rearranged form of bare monoclinic HfO2(001), then modified (added HCl: 0.9 per nm²), recoil ejection of Hf from the surface, kick along the outward normal to the Hf atom, which has 5 Hf-O and 1 Hf-Cl bonds to the surface and lies 1.97 Å below the highest atom, 1.06 nm² cell at 0 K, one trajectory after a recoil of 17.58 eV, the departing fragment being the kicked atoms with any ligands that hung on them, less any that have broken away; r2SCAN molecular dynamics (remark: may be off, as the trajectory didn't conserve energy well); rise of the departing fragment at 11.8 fs: 0.51 angstrom; rise of the departing fragment at 25.3 fs: 1.04 angstrom; rise of the departing fragment at 38.8 fs: 1.53 angstrom; rise of the departing fragment at 53.8 fs: 2.03 angstrom; rise of the departing fragment at 68.8 fs: 2.50 angstrom; rise of the departing fragment at 88.3 fs: 3.01 angstrom
initially clean W(110) with 10.6 H atoms added per nm², recoil ejection of WH from the surface, single trajectory, E_recoil = 11.46 eV, whole-group kick of WH (shared ligands counted) outward along the normal, 10 W-W + 2 W-H + 2 H-W anchoring bonds, W depth 1.06 Å below the highest atom, 0.85 nm² cell at 0 K, departing fragment = kicked atoms + attached ligands − anything broken off; r2SCAN molecular dynamics; rise of the departing fragment at 16.19 fs: 0.55 angstrom; rise of the departing fragment at 31.59 fs: 1.02 angstrom; rise of the departing fragment at 50.38 fs: 1.53 angstrom; rise of the departing fragment at 70.54 fs: 2.01 angstrom; rise of the departing fragment at 96.57 fs: 2.51 angstrom; rise of the departing fragment at 129.9 fs: 3.02 angstrom
amorphous InGaZnO4 loaded with 6.0 nm⁻² HCl, starting from the bare surface, recoil ejection of ZnCl from the surface, single trajectory, 4.814 eV kick to the whole ZnCl group along the outward normal (1 Zn-O and 2 Zn-Cl surface bonds, Zn 1.76 Å below the topmost atom), 1.16 nm² cell at 0 K, fragment taken as the kicked atoms with the ligands they carried, less any lost on the way; r2SCAN molecular dynamics (remark: may be off, as the trajectory didn't conserve energy well; a learned potential made the glass); rise of the departing fragment at 181.3 fs: 3.51 angstrom; rise of the departing fragment at 245.8 fs: 4.00 angstrom
initially clean Mo(110) with 28.6 H atoms added per nm², recoil ejection of MoH2 from the surface, kick along the outward normal to the group MoH2 as a whole, which has 6 Mo-Mo and 5 Mo-H bonds to the surface and whose Mo lies 1.59 Å below the highest atom, 0.84 nm² cell at 0 K, one trajectory after a recoil of 6.639 eV, the departing fragment being the kicked atoms with any ligands that hung on them, less any that have broken away; r2SCAN molecular dynamics; rise of the departing fragment at 193.99 fs: 3.51 angstrom